Simulation summary

elpasolite Cs2LiYCl6 [Fm-3m] by r²SCAN+rVV10 → K0 26 GPa
Rb2SiF6 [Fm-3m] by r2SCAN → net spin moment 0.0 μB/atom
BeAlB [F-43m] by r2SCAN → E_form -0.1 eV per atom
K3GaF6 [Fm-3m] by HSE06 → theoretical smallest direct band-gap energy Eg,dir 8.30 eV
LaAgCdP2 [P3m1], gap: HSE06, wavelength: 589, thickness: 500 by r²SCAN with independent particles and HSE06's gap → independent-particle electronic dielectric constant 12.66
stannite Cu2MgSnS4 by r2SCAN → V/N 21 Å^3/atom
ScAu2Al [Fm-3m] by r2SCAN → volumetric mass density 11.01 g cm⁻³, formation energy with respect to competing phases 30 meV per atom, cohesive energy (E_coh) 4.35 eV per atom, total density of states (TDOS) at EF 0.44 per eV per atom
Hf2TlC [P63/mmc] by r2SCAN → net spin moment 0.0 μB/atom
ScPt2Si [Cmcm] by r2SCAN → G 78 GPa, Young's modulus (Y) 206 GPa
Nb4FeSi [P4/mcc] by PBE, from the Fermi surface → ⟨ωp⟩ 2.56 eV
Ta4NiGe [P4/mcc] by r2SCAN → spin polarization of the current (negative for minority spin) 0.0 %, minimum plasma energy ħω_p over all directions 2.03 eV, ωp (maximum over directions) 3.19 eV, ρλ product 22.1 10⁻¹⁶ Ω m², best-axis resistivity scaling figure of merit ρ0 × λ 14.8 10⁻¹⁶ Ω m², ρ0λ along the worst transport axis 29.2 10⁻¹⁶ Ω m²
KTlO2 [R-3m] by HSE06 → theoretical smallest direct band-gap energy Eg,dir 2.22 eV, volumetric mass density 7.32 g cm⁻³, formation energy with respect to competing phases -102 meV per atom